{"formula": "clean Ru(0001) surface", "case": "C atom (bonded to 3 H and O) of intact adsorbed Hf(MeCp)2Me(OMe), adsorbate coverage of 0.63 per nm²", "xc": "r2SCAN+rVV10", "remark": "partly dissociated, with a bond stretched by over 18%; at best metastable, as a reacted form is lower", "minimum bond distance r_min(C–H) [Å]": 1.09, "largest bond length d(C–H) [Å]": 1.10, "length of the C–O bond [Å]": 1.41, "vertical offset Δz from the highest non-H atom of the pre-adsorption surface [Å]": 2.9}